Calculated properties

hybrid DFT (HSE06) run on PbCd3Se3S (Cm) finished: ΔH_mix relative to PbCd3S4 (Cm) and PbCd3Se4 (Cm) = -4.642 meV atom⁻¹